DFT results

At the PBEsol level, monoclinic cobalt boride Co5B2 (C2/c) (remark: without LO-TO splitting) shows a highest-frequency Γ mode without LO–TO splitting of 654 cm-1.
According to r2SCAN+D3(BJ), trigonal tungsten molybdenum titanium selenide WMo2TiSe8 (P3m1) (remark: without LO-TO splitting) has a highest-frequency Γ mode without LO–TO splitting of 351 cm-1.
According to HSE06+D3(BJ), tetragonal Y2OS2 (P4/nmm) (remark: without LO-TO splitting) has a highest-frequency Γ mode without LO–TO splitting of 571 cm-1.
According to PBEsol, cubic AgGaKFrCl6 (F-43m) (remark: without LO-TO splitting) has a highest-frequency Γ mode without LO–TO splitting of 281 cm-1.
According to r2SCAN, Sc5PdSi4 (P4/mmm) (remark: doubtful: the cell's symmetry or starting geometry may have kept it from a lower structure; without LO-TO splitting) has a highest-frequency Γ mode without LO–TO splitting of 276 cm-1.
According to ADP (force field), hcp copper (remark: without LO-TO splitting) has a highest-frequency Γ mode without LO–TO splitting of 263 cm-1.
At the PBEsol level, tetragonal intermetallic Co7Ga (I4/mmm) (remark: without LO-TO splitting) shows a highest-frequency Γ mode without LO–TO splitting of 281 cm-1.
At the PET-OMAD-S (machine-learned potential) level, orthorhombic Pb3Zr3C4Ge2 (Pmm2) (remark: without LO-TO splitting) shows a highest-frequency Γ mode without LO–TO splitting of 600 cm-1.
At the PET-MAD-S 1.6 (machine-learned potential) level, Mg3PdGa2Al3 (P-62m) (remark: without LO-TO splitting) shows a highest-frequency Γ mode without LO–TO splitting of 310 cm-1.
At the r2SCAN level, hexagonal gold gallium oxide AuGaO2 (P63/mmc) (remark: without LO-TO splitting) shows a highest-frequency Γ mode without LO–TO splitting of 711 cm-1.
According to SevenNet-l3i5 (machine-learned potential), rhombohedral palladium cadmium oxide Pd4CdO8 (R-3m) (remark: without LO-TO splitting) has a highest-frequency Γ mode without LO–TO splitting of 552 cm-1.
According to SevenNet-l3i5 (machine-learned potential), SrCaLu4O8 (Amm2) (remark: without LO-TO splitting) has a highest-frequency Γ mode without LO–TO splitting of 579 cm-1.
According to PET-OMat-S (machine-learned potential), SrIrGaO6 (P312) (remark: without LO-TO splitting) has a highest-frequency Γ mode without LO–TO splitting of 693 cm-1.
At the PET-OMAD-S (machine-learned potential) level, hexagonal lanthanum platinum arsenide La2PtAs2 (P63/mmc) (remark: without LO-TO splitting) shows a highest-frequency Γ mode without LO–TO splitting of 206 cm-1.
At the PET-OMat-S (machine-learned potential) level, orthorhombic SnPb2SeTe2 (Immm) (remark: without LO-TO splitting) shows a highest-frequency Γ mode without LO–TO splitting of 116 cm-1.
According to PET-OMat-S (machine-learned potential), hexagonal intermetallic LuAu2 (P6/mmm) (remark: without LO-TO splitting) has a highest-frequency Γ mode without LO–TO splitting of 150 cm-1.